DFT results

| formula | symmetry | method | result |
|---|---|---|---|
| orthorhombic CaCu2P4 | #70 | r²SCAN | mean atoms-in-molecules (AIM) charge on Ca 1.49 e; mean atoms-in-molecules (AIM) charge on Cu 0.23 e; mean atoms-in-molecules (AIM) charge on P -0.49 e |
| orthorhombic BaGd2CoO5 | #71 | r²SCAN+U | mean atoms-in-molecules (AIM) charge on Ba 1.55 e; mean atoms-in-molecules (AIM) charge on Gd 2.08 e; mean atoms-in-molecules (AIM) charge on Co 1.31 e; mean atoms-in-molecules (AIM) charge on O -1.41 e |
| V2WMo | P4/mmm | r²SCAN | mean atoms-in-molecules (AIM) charge on V 0.69 e; mean atoms-in-molecules (AIM) charge on W -0.86 e; mean atoms-in-molecules (AIM) charge on Mo -0.52 e |
| tetragonal CoMnTe2 | #115 | r²SCAN+rVV10 | mean atoms-in-molecules (AIM) charge on Co 0.28 e; mean atoms-in-molecules (AIM) charge on Mn 0.81 e; mean atoms-in-molecules (AIM) charge on Te -0.54 e |
| monoclinic Na2MnSn2S6 | #12 | r²SCAN | mean atoms-in-molecules (AIM) charge on Na 0.87 e; mean atoms-in-molecules (AIM) charge on Mn 1.30 e; mean atoms-in-molecules (AIM) charge on Sn 1.72 e; mean atoms-in-molecules (AIM) charge on S -1.08 e |
| tetragonal Pt7InAs2 | #139 | r²SCAN | mean atoms-in-molecules (AIM) charge on Pt -0.30 e; mean atoms-in-molecules (AIM) charge on In 1.18 e; mean atoms-in-molecules (AIM) charge on As 0.46 e |
| Ni6Zn5Ga | P2/m | r²SCAN | mean atoms-in-molecules (AIM) charge on Ni -0.25 e; mean atoms-in-molecules (AIM) charge on Zn 0.24 e; mean atoms-in-molecules (AIM) charge on Ga 0.30 e |
| orthorhombic Mg6Pd5Sn | #71 | r²SCAN | mean atoms-in-molecules (AIM) charge on Mg 1.58 e; mean atoms-in-molecules (AIM) charge on Pd -1.68 e; mean atoms-in-molecules (AIM) charge on Sn -1.09 e |